At the r²SCAN level, Co2Ni8OsPt9 [I4/m] shows a ρ of 16.02 g/cc, an energy above the lowest-energy combination of other phases of 51 meV atom⁻¹, a cohesive energy per atom of 5.37 eV/atom and a DOS at E_F of 0.93 per eV per atom.
At the r²SCAN0 level, Mg15BeO16 [R3m] shows a ΔH_f of -2.95 eV/atom.
According to r²SCAN, FeIr4B2 [No. 164] has a magnetization M of 0.00 μB/atom.
According to r²SCAN, a V_O⁰ center in LiAc2NbO6 [No. 14] has a vacancy-induced Δμ_tot of 0.00 μB.
According to r²SCAN, Li2La6Y2Si6O24(O2) [No. 2] has a shear modulus μ of 41 GPa and a Young's modulus of 107 GPa.
According to r²SCAN, Al5C3N [P63/mmc] has a shear modulus μ of 124 GPa and a Young's modulus of 303 GPa.
According to r²SCAN, ZrTiSn2O6 [No. 146] has a ρ of 4.59 g/cc, an energy above the lowest-energy combination of other phases of 83 meV atom⁻¹ and a cohesive energy per atom of 5.99 eV/atom.
According to r²SCAN, the (100) surface of ZrNiGe [Pnma] (no spin) has a work function of 3.71 eV.